## amorphous oxide with a metal composition of In:Ga:Zn = 4:1:1, O atom (neighbours In at 2.10 Å (which has 5 O), In at 2.19 Å (6 O), In at 2.27 Å (6 O), In at 2.33 Å (6 O)), defect-free, quenched sample 2, 1 eV broadening, energy scale calibrated to ZnO's measured peak
r²SCAN with a full core hole results
remark: not checked against measurements; a learned potential made the glass
absolute height of the 1st of 2 peaks in the oxygen K-edge absorption spectrum: 1.14 Mb
O K-edge XANES peak height (absolute cross section, 2nd of 2 peaks): 0.72 Mb

## amorphous oxide with a metal composition of In:Ga:Zn = 10:1:1, O atom (neighbours In at 2.10 Å (which has 6 O), Ga at 2.11 Å (5 O), In at 2.16 Å (6 O), In at 2.17 Å (6 O)), defect-free, quenched sample 2, 1 eV broadening, energy scale calibrated to ZnO's measured peak
r²SCAN with a full core hole results
remark: not checked against measurements; a learned potential made the glass
absolute height of the 1st of 3 peaks in the oxygen K-edge absorption spectrum: 0.90 Mb
O K-edge XANES peak height (absolute cross section, 2nd of 3 peaks): 0.95 Mb
O K-edge XAS peak height (absolute cross section, 3rd of 3 peaks): 0.34 Mb

## amorphous In-Ga oxide (In:Ga = 3:1), O atom (neighbours Ga at 1.92 Å (which has 5 O), Ga at 1.95 Å (5 O), In at 2.11 Å (5 O)), defect-free, quenched sample 1, 1 eV broadening, energy scale calibrated to ZnO's measured peak
LAK with a full core hole on r²SCAN geometries results
remark: not checked against measurements; a learned potential made the glass
absolute height of the 1st of 3 peaks in the oxygen K-edge absorption spectrum: 0.97 Mb
O K-edge XANES peak height (absolute cross section, 2nd of 3 peaks): 0.50 Mb
O K-edge XAS peak height (absolute cross section, 3rd of 3 peaks): 0.69 Mb

## amorphous oxide with a metal composition of In:Ga:Zn = 1:3:6, mean spectrum of 32 random O atoms, defect-free, 1 eV broadening, energy scale calibrated to ZnO's measured peak
r²SCAN with half a core hole results
remark: not checked against measurements; a learned potential made the glass
O K-edge peak absorption cross section (single peak): 1.06 Mb